Calculated properties

## amorphous Al45Si35Ti13Ba7 oxide
r²SCAN+rVV10 results
remark: a learned potential made the glass
volumetric mass density: 3.06 g/cm³

## melt-quenched amorphous (SnO2)0.857(Ga2O3)0.091(In2O3)0.051
r²SCAN+rVV10 results
remark: a learned potential made the glass
specific heat capacity in the harmonic approximation at 100 K: 0.161 kJ/(kg K)
specific heat capacity in the harmonic approximation at 150 K: 0.240 kJ/(kg K)
specific heat capacity in the harmonic approximation at 200 K: 0.302 kJ/(kg K)
specific heat capacity in the harmonic approximation at 250 K: 0.349 kJ/(kg K)
specific heat capacity in the harmonic approximation at 300 K: 0.384 kJ/(kg K)
specific heat capacity in the harmonic approximation at 400 K: 0.429 kJ/(kg K)

## amorphous Zr60Ta34Si6
DFT-r2SCAN results
remark: a learned potential made the glass; this method failed its lab check
thermal conductivity at 600 K: 10.4 W/(m K)

## melt-quenched amorphous 21.2Nb2O5·42.4TiO2·36.4ZrO2
r²SCAN+rVV10 results
remark: a learned potential made the glass; this method failed its lab check; its conductivities tend to be low
AF thermal conductivity at 100 K: 0.458 W/(m K)
AF thermal conductivity at 150 K: 0.648 W/(m K)
AF thermal conductivity at 200 K: 0.785 W/(m K)
AF thermal conductivity at 250 K: 0.883 W/(m K)
AF thermal conductivity at 400 K: 1.05 W/(m K)
AF thermal conductivity at 500 K: 1.10 W/(m K)